First-principles data

ordered Sn₀.₁₂₅Ge₀.₈₇₅ (Amm2, orthorhombic) by revPBE -> average DOS within approximately ±0.4 eV of the Fermi level 0.059 states/eV per atom
Zr5Ge3 (P63/mcm) by PW91 -> average DOS within approximately ±0.4 eV of the Fermi level 0.507 states/eV per atom
MgZn (Amm2) by GGA-PBE -> average DOS within approximately ±0.4 eV of the Fermi level 0.316 states/eV per atom
NbMoS₃Se (P3m1, trigonal), substitutional Bi on the Se site, 1 in 4 by PBE+D3(BJ) -> average DOS within approximately ±0.4 eV of the Fermi level 0.283 states/eV per atom
Ge (Ia3̄, cubic) by TPSS -> average DOS within approximately ±0.4 eV of the Fermi level 0.195 states/eV per atom
ZrWC (P3m1), neutral H interstitial, 27-atom cell by GGA-PBEsol -> average DOS within approximately ±0.4 eV of the Fermi level 0.506 states/eV per atom
PtNi₂Cu₂Al₅ (P3m1, trigonal) by AM05 -> average DOS within approximately ±0.4 eV of the Fermi level 0.314 states/eV per atom
Ti2Nb2CN3 (Pmmm), Sn substituting for Ti (next to 6 N), 1 in 8 by GGA-PBEsol -> average DOS within approximately ±0.4 eV of the Fermi level 0.383 states/eV per atom
FeCr2O4 (Fd-3m), neutral Cr vacancy, 28-atom cell by r2SCAN+rVV10 -> average DOS within approximately ±0.4 eV of the Fermi level 0.172 states/eV per atom, degree of spin polarisation around E_F 100 %, net magnetic moment of the simulation cell (spin only) 2 Bohr magnetons, max. atomic spin moment m_s 3.532 Bohr magnetons
LaRu2Al2B (P4/mmm) by rev-vdW-DF2 -> average DOS within approximately ±0.4 eV of the Fermi level 0.408 states/eV per atom
ordered Sn₀.₅Ge₀.₂₅Si₀.₂₅ (R3m, rhombohedral), substitutional Sb on the Ge site, 25% Sb by GGA-PBE -> average DOS within approximately ±0.4 eV of the Fermi level 0.245 states/eV per atom
PtSSe (P3m1, trigonal) by GGA-PBE -> average DOS within approximately ±0.4 eV of the Fermi level 0.180 states/eV per atom
Hf₂TiCN₂ (P3̄m1, trigonal) by GGA-PBEsol -> average DOS within approximately ±0.4 eV of the Fermi level 0.324 states/eV per atom
NbSnS3Se (Cm) by LDA -> average DOS within approximately ±0.4 eV of the Fermi level 0.278 states/eV per atom
Zr2CSi (Pmc21) by r²SCAN -> average DOS within approximately ±0.4 eV of the Fermi level 0.284 states/eV per atom
TaNbCN (P3m1, trigonal), neutral vacancy on the Ta sublattice, 36-atom cell by GGA-PBE -> average DOS within approximately ±0.4 eV of the Fermi level 0.525 states/eV per atom
LiTi₃S₆ (P3̄m1, trigonal) by PBE+D3(BJ) (remark: doubtful) -> average DOS within approximately ±0.4 eV of the Fermi level 0.350 states/eV per atom
TaSi4C5 (P3m1), N substituting for C (site 3 of 5), 1 in 20 by GGA-PBEsol -> average DOS within approximately ±0.4 eV of the Fermi level 0.223 states/eV per atom
LiNbO3-type InFeO₃, substitutional Cd on the Fe site, 12.5% Cd by r²SCAN (remark: not the ground state) -> average DOS within approximately ±0.4 eV of the Fermi level 0.152 states/eV per atom, degree of spin polarisation around E_F 99.91 %, net magnetic moment of the simulation cell (spin only) 34 Bohr magnetons, max. atomic spin moment m_s 4.127 Bohr magnetons
Mo₃B₂ (P4/mbm, tetragonal), neutral vacancy on the Mo sublattice (6-fold site), 30-atom cell by GGA-PBE -> average DOS within approximately ±0.4 eV of the Fermi level 0.513 states/eV per atom
TiRu₂IrO₈ (Cmm2, orthorhombic), neutral vacancy on the O sublattice (site 3 of 4), 24-atom cell by GGA-PBEsol -> average DOS within approximately ±0.4 eV of the Fermi level 0.582 states/eV per atom
delta-TiH₂ by GGA-PBE -> average DOS within approximately ±0.4 eV of the Fermi level 0.472 states/eV per atom
InAlSTe₂, substitutional I on the Te site (6-fold site) in a sheet, 25% I by r²SCAN -> average DOS within approximately ±0.4 eV of the Fermi level 0.247 states/eV per atom
NbW₃S₄Se₄ (Pm, monoclinic) by TPSS (remark: doubtful) -> average DOS within approximately ±0.4 eV of the Fermi level 0.249 states/eV per atom